Simulation summary

r2SCAN meta-GGA gives monoclinic Hf2Se3 [Cc] a magnetic moment of 0.00 Bohr magnetons per atom.
Meep, on r2SCAN+rVV10 with the gap of HSE06 gives triclinic Co(SO4)F [P-1] a WGP extinction ratio at 365 nm of 11.9 dB and a TM transmittance of the wire-grid polarizer at 365 nm of 72 %.
r2SCAN meta-GGA gives the (113) surface of tetragonal YAu6Si2 [P4/mmm] a surface formation energy of 0.97 J m-2.
HSE06 hybrid DFT predicts that monoclinic In4Sb2S9 [P2_1/m] has a theoretical bandgap energy of 1.50 eV.
r2SCAN meta-GGA predicts that the (116) surface of tetragonal YAgIn2 [I4/mmm] has a surface formation energy of 1.00 J m-2.
r2SCAN meta-GGA gives monoclinic La3Ga4Ge4 [P2/m] a volume of 23.6 Å^3/atom.
r2SCAN+rVV10, quasi-harmonic to first order gives cubic MgCd3S4 [P-43m] an average linear thermal expansion coefficient from 300 to 1000 K calculated with r2SCAN of 4.5 10⁻⁶/K, an α_V B_T (300 K, r²SCAN) of 0.70 MPa/K, a Grüneisen γ (300 K, r²SCAN) of 0.45 and a mean linear thermal expansion coefficient at 300 K from r2SCAN of 3.8 10⁻⁶/K.
r2SCAN+rVV10 gives orthorhombic MgRhP [Pnma] a modulus of rigidity (G) of 62 GPa and a Young modulus of 163 GPa.
HSE06 hybrid DFT predicts that Ag2ZnGeTe4 [I-4] has a κ_ph(300 K) along a from HSE06 Boltzmann transport calculations of 1.56 W/(m K), a κ_lat along the b axis at 300 K from the phonon Boltzmann equation in HSE06 of 1.56 W/(m K), a BTE-predicted c-direction phonon thermal conductivity κ_ph at 300 K in HSE06 of 1.58 W/(m K), a phonon MFP at 50% of cumulative κ_L at 300 K from the HSE06 Boltzmann transport equation of 78.7 nm, an orientation-averaged phonon thermal conductivity at 300 K excluding phonon-isotope scattering (BTE with the HSE06 hybrid functional) of 1.58 W/(m K) and a relative weight of the four-phonon channel in the scattering of phonons that carry heat, from HSE06-based Boltzmann transport at 300 K of 22.2 %.
HSE06 hybrid DFT gives cubic Hg3BeTe4 [P-43m] (temperature: 300) a highest principal lattice thermal conductivity at 300 K from the Peierls–Boltzmann equation with the HSE06 hybrid functional of 1.45 W/(m K), an orientation-averaged phonon thermal conductivity at 300 K excluding phonon-isotope scattering (BTE with the HSE06 hybrid functional) of 1.46 W/(m K), a relative weight of the four-phonon channel in the scattering of phonons that carry heat, from HSE06-based Boltzmann transport at 300 K of 29.7 %, a phonon MFP at 50% of cumulative κ_L at 300 K from the HSE06 Boltzmann transport equation of 55.1 nm, a κ_ph(300 K) along a from HSE06 Boltzmann transport calculations of 1.45 W/(m K) and a κ_lat along the b axis at 300 K from the phonon Boltzmann equation in HSE06 of 1.45 W/(m K).
DFT (PBEsol) gives YGe2 [Cmmm] a ρ of 6.29 g/cm³, an energy relative to competing phases of 57 meV/atom and a Fermi-level density of states of 0.26 per eV per atom.
HSE06 hybrid DFT gives triclinic SrCaPrSbO6 [P-1] (remark: 4f levels left out) a theoretical bandgap energy of 5.30 eV.
r2SCAN+rVV10 predicts that monoclinic SbAsTe3 [C2/m] has a volume of 31.4 Å^3/atom.
self-consistent phonons (a learned potential corrected by r2SCAN+rVV10, on DFT's structure as the potential relaxed it when warm) gives orthorhombic InSe (indium monoselenide) [Pnnm] a vibrational free energy F_vib at T = 600 K (SCPH, r²SCAN-corrected ML potential) of -209.3 meV/atom and a lattice anharmonicity σ at 600 K calculated by SCPH with an r2SCAN+rVV10-corrected machine-learning force field of 0.357.
r2SCAN meta-GGA predicts that hexagonal Ta5Si3N [P6_3/mcm] has a modulus of rigidity (G) of 134 GPa and a Young modulus of 339 GPa.
r2SCAN meta-GGA gives tetragonal Al2SiTe [I-42d] a ρ of 3.29 g/cm³, an energy relative to competing phases of 37 meV/atom and a cohesive energy of 3.73 eV per atom.